Computed values

When orthorhombic Ti3CuN in Cmcm is calculated with r²SCAN, the mass per unit volume is 5.63 g/cm3, the signed distance to the hull of all other phases (positive above) is -10 meV atom⁻¹, the E_coh is 5.49 eV atom⁻¹ and the total density of states (TDOS) at E_F is 0.74 per eV per atom.